Computed values

| compound | system | theory | remark | molecular adsorption energy (negative if bound) [eV] |
|---|---|---|---|---|
| a-Al2O3 with an OH site density of 7.2 sites/nm² | diethylzinc adsorbed on a full inhibitor layer of aniline (bound by aniline + OH* → C6H6N* + H2O; 4.5 per nm²), less one molecule per cell,, 1.11 nm² cell | r2SCAN+rVV10 | not checked against measurements; crowded by its periodic images; one patch of a glass that a learned potential made; the slab has a lower form | -0.62 |
| clean (100) facet of Cu | MoCl5 adsorbed on a full inhibitor layer of butanethiol (bound by BuSH → C4H9S* + ½ H2; 5.9 per nm²), less one molecule per cell,, 1.01 nm² cell | r2SCAN+rVV10 | not checked against measurements; it binds more strongly between the inhibitors; the adsorbed precursor is ionized, so this holds only at about one per cell; the reference layer relaxed to a lower form | -1.96 |
| bare NiAl(110) | MoO2Cl2 adsorbed on a full inhibitor layer of aniline (bound by aniline → C6H6N* + ½ H2; 4.3 per nm²), less one molecule per cell,, 0.92 nm² cell | optB88-vdW//r2SCAN+rVV10 | not checked against measurements | -2.15 |
| clean (110) facet of Mo | H2 adsorbed on a full inhibitor layer of benzenethiol (bound by PhSH → C6H5S* + ½ H2; 2.0 per nm²), 1.54 nm² cell | r2SCAN+rVV10 | this method missed its lab check on layers' densities and losses; includes a rearrangement of the surface | -0.28 |
| clean (110) facet of W | (cyclopentadienyl)trimethoxohafnium adsorbed on a full inhibitor layer of butanethiol (bound by BuSH → C4H9S* + ½ H2; 6.1 per nm²), less one molecule per cell,, 1.48 nm² cell | r2SCAN+rVV10 | not checked against measurements; the reference layer relaxed to a lower form | -0.73 |
| a-HfO2 slab with 6.7 OH per nm² following Mo(C6H6)2 → Mo(C6H6)(ads) + C6H6(g) | H2 adsorbed, 1.19 nm² cell | rev-vdW-DF2//r2SCAN+rVV10 | not checked against measurements; one patch of a glass that a learned potential made; the precursor's own reaction is doubtful; the reference surface relaxed to a lower form | -0.09 |
| methylated amorphous SiO2 with 2.8 × 10¹⁴ Si-CH3/cm² and 1.4 × 10¹⁴ OH/cm² (SiOCH model) | dimethylamine adsorbed on a full inhibitor layer of (dimethylamino)trimethylsilane (bound by SiMe3(NMe2) + H* → SiC3H9* + C2H7N; 0.7 per nm²), 1.45 nm² cell | r2SCAN+rVV10 | this method missed its lab check on layers' densities and losses; one patch of a glass that a learned potential made; the slab may have a lower form | -0.34 |
| clean (0001) facet of Ru | tricarbonyl(trimethylenemethane)ruthenium adsorbed on a full inhibitor layer of phenol (bound by phenol → C6H5O* + ½ H2; 2.5 per nm²), 1.57 nm² cell | rev-vdW-DF2//r2SCAN+rVV10 | not checked against measurements | -0.51 |
| wurtzite CoO(0001) with 5.7 bridging OH per nm² (a model of cobalt's native oxide) | bis(acetylacetonato)dicarbonylruthenium adsorbed, 1.40 nm² cell | r2SCAN+rVV10 | not checked against measurements; a lower, reacted state exists | -1.05 |
| TiN(111) capped with a complete F layer in place of the next N layer | MoOCl4 adsorbed, 0.93 nm² cell | rev-vdW-DF2//r2SCAN+rVV10 | not checked against measurements; includes a rearrangement of the surface | -0.52 |
| bare CoSi2(111), ending in a Si-Co-Si trilayer | aniline adsorbed, 1.10 nm² cell | optB88-vdW//r2SCAN+rVV10 | not checked against measurements | -1.08 |
| amorphous MoO3, OH coverage 4.1 nm⁻² (native MoOx model) | MoCl5 adsorbed on a full inhibitor layer of pyridine (bound by pyridine → C5H4N* + H*; 2.0 per nm²), 1.46 nm² cell | rev-vdW-DF2//r2SCAN+rVV10 | not checked against measurements; includes a rearrangement of the surface; its electronic state is in doubt; one patch of a glass that a learned potential made | -1.90 |
| amorphous Si3N4 surface with 4.3 NH2 nm⁻² and 4.3 NH nm⁻² | H2O adsorbed on a full inhibitor layer of octylphosphonic acid (bound by OctPO3H2 + NH2* → PC8H18O3* + NH3; 4.3 per nm²), 1.16 nm² cell | optB88-vdW//r2SCAN+rVV10 | r2SCAN+rVV10 missed its lab check on layers' densities and losses; one patch of a glass that a learned potential made; the slab has a lower form | -0.12 |
| Si(100)-(2×1), with one H on each dimer atom, carrying the product of Si-H* + Mo(NMe2)4 → Si-Mo(NMe2)3* + HNMe2 | H2 adsorbed, 1.18 nm² cell | optB88-vdW//r2SCAN+rVV10 | not checked against measurements; the precursor's own reaction is doubtful | -0.22 |